Computed values

NiMg2S2O2 (space group Cmmm) by DFT-PBEsol (remark: doubtful: the cell and its end members may not have kept one structure) → enthalpy of mixing ΔH_mix from the Cmmm end members Mg2NiO4 and Mg2NiS4 160.1 meV/atom